Simulation summary

When the reaction AsH3(g) → AsH2* + H* (dissociative adsorption; AsH2 goes to the Al atom and H to the N atom) at two top atoms that face each other across a trough (bare Al and bare N) on clean AlN(10-10) (1.23 nm² cell) is calculated with r²SCAN+rVV10, the newly formed As–Al bond distance in the final state is 2.49 angstrom and the newly formed H–N bond distance in the final state is 1.03 angstrom.